When the band of the symmetric C-H stretch of CH3 bonded to C (2 modes per cell) at the reacting site after the step SiH3(NiPr2) → SiH3* + NiPr2* on bare Mo(110) (1.1 nm² cell) is calculated with rev-vdW-DF2 (remark: the product may have lower forms), the mean bond distance of the stretching bonds is 1.102 Å.
We ran r²SCAN+rVV10 on the band of the antisymmetric N-H stretch of NH2 bonded to Ge (one mode per cell) at the reacting site after the step NH3(g) → NH2* + H* (at neighbouring atoms of two dimers in one row (bare Ge and bare Ge)) on pristine Si(001)(2×1) (2.4 nm² cell) (remark: the product may have lower forms) and found that its mean bond distance of the stretching bonds is 1.016 Å and its Cartesian harmonic force constant k coupling the two atoms along their bond is 40.9 eV/Å².
When the band of the O-H stretch of weakly hydrogen-bonded OH bonded to Si (the higher in wavenumber of 2 such; 3 modes per cell) at the reacting site before the step O-H* + HfCp2Cl2 → O-Hf(C5H5)2Cl* + HCl on α-cristobalite SiO<sub>2</sub>(101) surface with 4.9 single silanol groups per nm² (1.6 nm² cell) is calculated with DFT (PBEsol), the mean bond distance of the stretching bonds is 0.979 Å.
We ran rev-vdW-DF2 on the band of the Ge-H stretch of GeH bonded to three Si (one mode per cell) at the reacting site after the step Si-H* + Hf(NEtMe)4 → Si-Hf(NEtMe)3* + HNEtMe on H/Si<sub>0.5</sub>Ge<sub>0.5</sub>(100)-(2×1) with two H per dimer (one on each atom) (1.2 nm² cell) (remark: one random arrangement of the alloy; the product may have lower forms) and found that its mean bond distance of the stretching bonds is 1.559 Å.
We ran DFT (PBEsol) on the band of the antisymmetric Si-N stretch of NH bonded to two Si (one mode per cell) at the reacting site after the step N-H* + SiHCl3 → N-SiHCl2* + HCl on β-Si<sub>3</sub>N<sub>4</sub>(0001) with 6.0 NH<sub>2</sub>/nm² and 6.0 NH/nm² (1.5 nm² cell) (remark: the product may have lower forms) and found that its mean bond distance of the stretching bonds is 1.698 Å.
We ran DFT (PBEsol) on the band of the O-H stretch of hydrogen-bonded OH bonded to two Zn (mixed with the O-H stretch of hydrogen-bonded OH bonded to In and Zn; one mode per cell) at the reacting site before the step O-H* + O-SiH2(NEt2)* → (O)2SiH2* + HNEt2 (earlier: SiH2(NEt2)2 binds at O-H and loses NEt2 as HNEt2) on amorphous InGaZnO<sub>4</sub> surface carrying 6.9 × 10¹⁴ OH/cm² (1.2 nm² cell) (remark: one small patch, and a learned potential made the glass) and found that its mean bond distance of the stretching bonds is 0.989 Å.
When the band of the antisymmetric Rh-O stretch of O bonded to C and three Rh (mixed with the skeletal bend at Rh bonded to O and 9 Rh; the lower in wavenumber of 2 such; one mode per cell) at the reacting site before the step OMe* + H* → MeOH (earlier: MeOH dissociates at a bond to H) on Rh(111) (clean) (1.0 nm² cell) is calculated with rev-vdW-DF2, the mean bond distance of the stretching bonds is 2.145 Å.
When the band of the antisymmetric C-H stretch of CH3 bonded to Pt (4 modes per cell) at the reacting site after the step Pt(MeCp)Me3 → Pt(MeCp)Me2* + Me* on Ir(111) (clean) (1.0 nm² cell) is calculated with rev-vdW-DF2 (remark: other bonds also changed, which the equation doesn't show; the product may have lower forms), the mean bond distance of the stretching bonds is 1.101 Å.
We ran DFT (PBEsol) on the band of the symmetric C-H stretch of CH3 bonded to N (4 modes per cell) at the reacting site after the step Ti(NMe2)4 → Ti(NMe2)3* + NMe2* on Ru(0001) (clean) (1.0 nm² cell) (remark: the product may have lower forms) and found that its mean bond distance of the stretching bonds is 1.115 Å.
When the band of the C-H stretch of CH3 bonded to N (the highest in wavenumber of 3 such; one mode per cell) at the reacting site after the step O-H* + Hf(NMe2)4 → O-Hf(NMe2)3* + HNMe2 on AlN(10-10), with one OH on each top Al and one H on each top N (0.9 nm² cell) is calculated with DFT (PBEsol) (remark: the product may have lower forms), the mean bond distance of the stretching bonds is 1.105 Å.
We ran rev-vdW-DF2 on the band of the O-H stretch of hydrogen-bonded OH bonded to two Zr (the lower in wavenumber of 2 such; one mode per cell) at the reacting site after the step O-H* + MoO2Cl2 → O-MoO2Cl* + HCl on hydroxylated monoclinic ZrO2(001), with 7.5 bridging OH per nm² (1.1 nm² cell) (remark: the product may have lower forms) and found that its mean bond distance of the stretching bonds is 1.009 Å.
When the band of the O-H stretch of hydrogen-bonded OH bonded to two Hf (one mode per cell) at the reacting site before the step O-H* + HfCl4 → O-HfCl3* + HCl on amorphous HfO<sub>2</sub> surface carrying 6.7 × 10¹⁴ OH/cm² (1.2 nm² cell) is calculated with rev-vdW-DF2 (remark: one small patch, and a learned potential made the glass), the mean bond distance of the stretching bonds is 0.993 Å.
We ran r²SCAN+rVV10 on the band of the Mo-O stretch of O bonded to Ge and Mo (one mode per cell) at the reacting site before the step MoO2Cl* → MoO2* + Cl* (earlier: MoO2Cl2 dissociates at its bond to Cl) on Ge(100)-p(2×2) (clean, buckled dimers) (1.3 nm² cell) and found that its mean bond distance of the stretching bonds is 1.836 Å and its Cartesian harmonic force constant k coupling the two atoms along their bond is 22.9 eV/Å².